Task: estimate the rev-vdW-DF2 result for MoO2(NH)Br2 adsorbed on the Mo/N-terminated (001) surface of β-Mo2N (remark: some starts fell apart, so it may be short-lived).
Answer: N-H bond length within the adsorbate 1.02 Å and Mo-O bond length within the adsorbate 1.89 Å

Q: What does rev-vdW-DF2 give for Ti(NH)F3 adsorbed on N/Ti-terminated TiN(100)?
A: The N-H bond length within the adsorbate is 1.02 Å.

Task: estimate the rev-vdW-DF2 result for Hf(NH)Br2/HfN(100) with mixed Hf/N termination.
Answer: N-H bond length within the adsorbate 1.02 Å

Task: estimate the rev-vdW-DF2 result for adsorbed CH2NH on the silicon-terminated (210) surface of TiSi (indexed with b < c < a).
Answer: N-H bond length within the adsorbate 1.02 Å

Q: What does rev-vdW-DF2 give for Ta(HF)(NH)_ad on N-term. ε-TaN(10-11) (remark: some starts fell apart, so it may be short-lived)?
A: The N-H bond length within the adsorbate is 1.03 Å.

Q: What does rev-vdW-DF2 give for CHNH/Al3Sc(111) with mixed Al/Sc termination?
A: The N-H bond length within the adsorbate is 1.03 Å.

Task: estimate the rev-vdW-DF2 result for CHNH/NiAl(110) with mixed Al/Ni termination.
Answer: N-H bond length within the adsorbate 1.03 Å

Q: What does rev-vdW-DF2 give for CHNH on Si-terminated TaSi2(10-12)?
A: The N-H bond length within the adsorbate is 1.03 Å.

Q: What does rev-vdW-DF2 give for CH3C(CH)NH on Si-terminated CoSi2(111)?
A: The N-H bond length within the adsorbate is 1.02 Å.

Task: estimate the rev-vdW-DF2 result for CCNH adsorbed on Ni/Si-terminated NiSi(111).
Answer: N-H bond length within the adsorbate 1.03 Å